First-principles data

1. uncovered (0001) face of titanium, surface Ti atom (bonded to 9 Ti, and to O and C of the adsorbate; level with the adsorbate-free surface's top heavy atom; one of 3 alike) beside reacted acetic acid (split into C2H3O (on Ti) and OH (on Ti)), coverage 0.84 per nm²: RPBE ΔSCF on r2SCAN+rVV10 geometries (remark: its lab check passed, but had no case like this; other products may be lower) Ti 2p3/2 BE (vs. E_F, one-point calibration to experiment) 453.74 eV, Ti 2p3/2 binding energy shift relative to the substrate peak 0.00 eV
2. clean C54 TiSi2(001) surface, surface Ti atom (bonded to 8 Si, and to Cl and P of the adsorbate; 0.1 Å above the adsorbate-free surface's top heavy atom) beside reacted PCl3 (split into P (on Si and Ti) and 3 × Cl (on Ti)), coverage 0.64 per nm²: PBEsol ΔSCF on r2SCAN+rVV10 geometries (remark: its lab check passed, but had no case like this; the thin slab distorts; the surface is metastable, as it has a lower form; its calibration, in a metal, may not carry over; other products may be lower) Ti 2p3/2 BE (vs. E_F, one-point calibration to experiment) 454.26 eV